DFT results

compound; system; method; remark; segregation energy at the most stable site, relative to a substitutional site in bulk W (negative = favorable segregation) [eV]
Ti at the Σ3 (111)[1-10] symmetric tilt grain boundary in bcc W; one solute atom per 0.70 nm²; r2SCAN; this method missed its lab check; 0.07